First-principles data

## dried amorphous SiO2, with strained, exposed Si and 1.4 free OH per nm², band of the antisymmetric Hf-Cl stretch of Cl bonded to Hf (2 modes per cell) at the reacting site after the step O-H* + HfCl4 → O-HfCl3* + HCl, 1.5 nm² cell
DFT (PBEsol) results
remark: not checked against measurements; one small patch, and a learned potential made the glass; the product may have lower forms
out-of-plane IR intensity per cell: 45 km/mol

## H/Si(100)-(2×1) at 1 ML coverage (one H on each dimerized Si), band of the symmetric Si-Cl stretch of Cl bonded to Si (mixed with the Si-Si stretch of Si bonded to C, two Cl and Si; one mode per cell) at the reacting site after the step Si-H* + Si(nPr)Cl3 → Si-Si(nPr)Cl2* + HCl, A_cell = 1.2 nm²
rev-vdW-DF2 results
remark: not checked against measurements; the product may have lower forms
out-of-plane IR intensity per cell: 12 km/mol

## β-phase Si3N4 (0001) surface with areal densities of 6.0 NH2/nm² and 6.0 NH/nm², band of the bend of NH bonded to two Si (the higher in wavenumber of 2 such; one mode per cell) at the reacting site before the step N-H* + SiMe2(NMe2)2 → N-SiMe2(NMe2)* + HNMe2, A_cell = 1.5 nm²
DFT (PBEsol) results
remark: not checked against measurements; rough, from few k-points
in-plane IR intensity per cell (x + y): 190 km/mol